DFT results

Task: estimate the HSE06 on r2SCAN geometries result for an O atom (bonded to 1 In and 2 Ga; 1.62 Å from the defect) at an O vacancy (charge +2; the missing O was bonded to 2 In and 1 Ga; nearest metals Ga at 1.9 Å, In at 2.4 Å, In at 2.6 Å, Ga at 3.5 Å and Ga at 3.5 Å) in a-InGaZnO4 model prepared by cooling at 270 K/ps (remark: such values missed their lab check; a learned potential made the glass).
Answer: ¹⁷O QCC (C_Q) 4.41 MHz

Q: What does binary-encounter-Bethe (BEB) theory on Hartree-Fock orbitals with an ωB97M-V threshold give for gaseous BH3(NCMe) (name: (acetonitrile)trihydridoboron) (remark: not checked against measurements)?
A: The electron-impact total ionization cross section (TICS) at 12 eV is 0.548 Å², the electron-impact total ionization cross section (TICS) at 15 eV is 1.44 Å², the electron-impact total ionization cross section (TICS) at 20 eV is 3.35 Å², the electron-impact total ionization cross section (TICS) at 30 eV is 6.33 Å², the electron-impact total ionization cross section (TICS) at 50 eV is 8.74 Å² and the electron-impact total ionization cross section (TICS) at 70 eV is 9.23 Å².

Q: What does DD-PBE0 on HSE06 geometries give for the iron-aluminum pair (Fe_i–Al_Si) in diamond cubic Si (charge +1, spin 2, about Cs symmetry, nucleus: Si with 4 Si at 2.34 to 2.36 Å, 4.81 Å from the atom with the most spin, mean of 2 alike)?
A: The atomic spin population (Voronoi partitioning) is 0.036 electrons.

Q: What does rev-vdW-DF2 give for the band of the O-H stretch of hydrogen-bonded OH bonded to two Al (the lower in wavenumber of 2 such; one mode per cell) at the reacting site after the step O-H* + SiMe3(NMe2) → O-SiMe3* + HNMe2 on hydroxyl-covered (0001) face of alpha-Al2O3 with 15.3 bridged OH groups/nm² (A_cell = 1.4 nm²) (remark: such values missed their lab check in r2SCAN+rVV10; the product may have lower forms)?
A: The ν̃_harm is 3547 cm-1.